- GaTeCl (Pnnm), Te on Ga's site: r2SCAN+rVV10 with HSE06 band edges (remark: further charges may be stable) transition level ε(2−/−) measured from the VBM 1.95 eV, transition level ε(2−/−) measured down from the CBM 1.08 eV, transition level ε(3−/2−) measured from the VBM 2.67 eV, transition level ε(3−/2−) measured down from the CBM 0.36 eV
- Sr7Zr(BO3)6 (R-3), N on O's site, site 18f at 0.04 0.16 0.38: r2SCAN with HSE06 band edges transition level ε(0/+) measured from the VBM 0.62 eV, transition level ε(0/+) measured down from the CBM 5.24 eV, transition level ε(−/0) measured from the VBM 2.26 eV, transition level ε(−/0) measured down from the CBM 3.61 eV
- Ca3(BO3)2 (R-3c), Si on B's site: r2SCAN with HSE06 band edges transition level ε(0/+) measured from the VBM 3.43 eV, transition level ε(0/+) measured down from the CBM 3.32 eV, transition level ε(−/0) measured from the VBM 3.75 eV, transition level ε(−/0) measured down from the CBM 3.00 eV
- orthorhombic strontium stannate (Pnma, #62), vacancy on the O sublattice (VO), direct coordinates 0.49 0.25 0.57, Wyckoff symbol 4c: hybrid DFT (HSE06) (remark: further charges may be stable) transition level ε(+/2+) measured from the VBM 2.60 eV, transition level ε(+/2+) measured down from the CBM 0.93 eV, transition level ε(0/+) measured from the VBM 2.71 eV, transition level ε(0/+) measured down from the CBM 0.82 eV